Sr2GeSi2 in C2/m was studied in DFT-r2SCAN, where its crystallographic density Dx equals 3.90 g/cm^3. Rb4BiPu3O12 in P-1 was studied in r2SCAN+U, where its depth of the other spin channel's band edge below the valence band maximum equals 0.04 eV and its opposite-spin CBM relative to the overall CBM equals 0.14 eV. (H3O)Sc(H5O2)F5·2H2O in Pc was studied in r2SCAN+rVV10, where its Sc-site Vzz equals 1.47 ×10²¹ V/m², its quadrupole asymmetry parameter for scandium equals 0.84, its size of the Sc NMR quadrupolar coupling CQ equals 7.84 MHz and its position of the highest-frequency peak in the scandium NQR spectrum equals 1.55 MHz. Within DFT-r2SCAN, the lithium protactinium vanadium sulfide LiPaVS4 in Imma is found to have an electron DOS mass mde of 6.8 m_0, an effective conduction band density of states (300 K) of 4.5e+20 per cm³, an E(next same-spin CB) − E(lowest CB) of 0.03 eV, a mh of 4.5 m_0, an effective hole mass for density of states calculations of 7.7 m_0 and an effective density of states in the valence band at 300 K of 5.3e+20 per cm³. Sc2MgIn3 in Cmmm was studied in DFT-r2SCAN, where its ⟨ε2^inter⟩ (800–2500 nm) equals 37. Mg5AgGa4 in P4/mmm was studied in DFT-r2SCAN, where its interband contribution to ε2 at 3 eV equals 11 and its interband contribution to ε2 at 5 eV equals 1.6. Within DFT-r2SCAN, the V-Ru-Pt compound V4Ru4Pt5 in I4/m is found to have an average partial charge on vanadium by Bader partitioning of 1.22 e, an average partial charge on ruthenium by Bader partitioning of -0.26 e and an average partial charge on platinum by Bader partitioning of -0.77 e. Within DFT-r2SCAN, NbCo4Al5 in P4/mmm is found to have a n(Nb 4d) per atom summed over filled states of 4.4, a normalized first moment of the occupied Nb 4d projected density of states about EF of -2.26 eV, a n(Co 3d) per atom summed over filled states of 8.1, a normalized first moment of the occupied Co 3d projected density of states about EF of -1.97 eV, a n(Al 3p) per atom summed over filled states of 2.3 and a normalized first moment of the occupied Al 3p projected density of states about EF of -4.19 eV. Within r2SCAN+rVV10, the thallium cerium tin sulfide Tl3Ce2SnS6 in C2/m is found to have a net magnetic moment μ of 0.00 Bohr magnetons per atom. Within DFT-r2SCAN, the lanthanum manganese ruthenium phosphide LaMnRuP2 in I-4m2 is found to have a net magnetic moment μ of 0.00 Bohr magnetons per atom. the Y-Co-Sn compound YCoSn2 in Cmcm was studied in DFT-r2SCAN, where its partial DOS of Y 4d states at EF per eV and Y atom equals 0.44, its partial DOS of Co 3d states at EF per eV and Co atom equals 0.63, its partial DOS of Sn 5s states at EF per eV and Sn atom equals 0.038 and its partial DOS of Sn 5p states at EF per eV and Sn atom equals 0.19. K7(P6O18)(NO3)·H2O in P1 was studied in DFT-r2SCAN, where its average QTAIM atomic volume of K equals 20.3 Å³, its average QTAIM atomic volume of P equals 3.0 Å³, its average QTAIM atomic volume of N equals 5.6 Å³, its average QTAIM atomic volume of H equals 1.9 Å³ and its average QTAIM atomic volume of O equals 17.5 Å³. the Pd-Bi compound Pd5Bi in Cmme was studied in DFT-r2SCAN, where its Bi-site Vzz equals -5.09 ×10²¹ V/m², its quadrupole asymmetry parameter for bismuth equals 0.54, its size of the Bi NMR quadrupolar coupling CQ equals 52.0 MHz and its position of the highest-frequency peak in the bismuth NQR spectrum equals 8.45 MHz. rubidium bichromate (Rb2Cr2O7) in C2/c was studied in DFT-r2SCAN, where its first-order pressure coefficient of the electronic gap equals -6.2 meV/GPa, its computed band-gap deformation potential dE_g/d ln V equals 0.12 eV, its computed derivative of the smallest direct gap with respect to ln V equals -0.06 eV and its inverse volume compressibility equals 19.4 GPa. the magnesium copper phosphide MgCu2P2 in P-3m1 was studied in DFT-r2SCAN, where its average partial charge on magnesium by Bader partitioning equals 1.66 e, its average partial charge on copper by Bader partitioning equals 0.31 e and its average partial charge on phosphorus by Bader partitioning equals -1.14 e. Within DFT-r2SCAN, La2Ir3PtGa4 in P-4m2 is found to have an electronic density of states N(EF) with SO coupling of 0.52 per eV per atom. the Mn-Co-Ga compound Mn9Co4Ga11 in Cm was studied in DFT-r2SCAN, where its net magnetic moment μ equals 0.00 Bohr magnetons per atom. Within DFT-r2SCAN, the magnesium iridium phosphide Mg2Ir12P7 in P-6 is found to have a partial DOS of Ir 5d states at EF per eV and Ir atom of 0.56 and a partial DOS of P 3p states at EF per eV and P atom of 0.18. the strontium lead tin oxide Sr2PbSnO6 in P21/c was studied in DFT-r2SCAN, where its formation energy from the elements equals -2.20 eV atom⁻¹. Within r2SCAN+rVV10, the thallium holmium telluride TlHoTe2 in R-3m is found to have a n(Te 5p) per atom summed over filled states of 4.5 and a barycentre of the filled part of the Te 5p band referenced to the valence band edge Ev of -2.83 eV. the actinium cobalt technetium oxide AcCoTcO6 in P312 was studied in r2SCAN+U, where its conduction-band effective mass parallel to the ab plane equals 9.6 m_0 and its me*[001] equals 5.0 m_0. the Mg-Cu-Ga compound MgCuGa2 in Cmcm was studied in DFT-r2SCAN, where its interband contribution to ε2 at 3 eV equals 21 and its interband contribution to ε2 at 5 eV equals 4.5. the Sc-Co-Al compound ScCoAl in Pnma was studied in DFT-r2SCAN, where its cell volume per atom equals 16.0 Å³ per atom. Within DFT-r2SCAN, the Ca-Au compound Ca3Au4 in R-3 is found to have a cell volume per atom of 23.2 Å³ per atom.